We ran RPA@r2SCAN on VCr3 in Fm-3m and found that its mixing energy relative to V and Cr in the Im-3m structure is -44.20 meV atom⁻¹.